First-principles data

## CdI2-type MgI2 (P-3m1), +2.4% biaxial strain in the (0001) plane, other dimensions held
PBE+D3(BJ) results
lowest zone-center optical phonon frequency (negative if imaginary): 64.07 cm^-1

## PtGe4Se2Te3 (Cm)
PET-MAD-S 1.6 (machine-learned potential) results
lowest zone-center optical phonon frequency (negative if imaginary): 37.62 cm^-1